At the HSE06+D3(BJ) level, C7H11NO5 (P-1) (-1% uniaxial strain along [010]) shows a theoretical direct band gap of 3.966 eV and a σ_uniaxial (tensile > 0) of -0.141 GPa.

According to DFT (PBEsol), AgCu3 intermetallic (P4/nmm) has a volume per atom of 12.7 Å³/atom.